When AlF adsorbed on Mo(110) is calculated with r²SCAN+rVV10//rev-vdW-DF2 (remark: the same calculation in rev-vdW-DF2 missed its lab check on binding energies), the harmonic ΔG_ads at 200 °C, 10 Pa is -1.89 eV, the harmonic ΔG_ads at 300 °C, 10 Pa is -1.66 eV and the harmonic ΔG_ads at 400 °C, 10 Pa is -1.44 eV. We ran rev-vdW-DF2 on the C(CH₂)CHCHCHCH ring adsorbed on Ru(0001) (remark: this method missed its lab check on binding energies) and found that its harmonic ΔG_ads at 200 °C, 10 Pa is -2.43 eV, its harmonic ΔG_ads at 300 °C, 10 Pa is -2.14 eV and its harmonic ΔG_ads at 400 °C, 10 Pa is -1.86 eV.